compound; symmetry; case; method; remark; result
CrLiKO4; I-4; (100) surface, 13.8 Å thick film; r2SCAN+rVV10; -; surface formation energy 0.30 J/m^2
Al5N4As; Cm; Sn at the Al position (next to 4 N), substituted fraction x = 1/15; LDA; doubtful: it includes the strain energy of another functional's geometry; energy of substitution 4.27 eV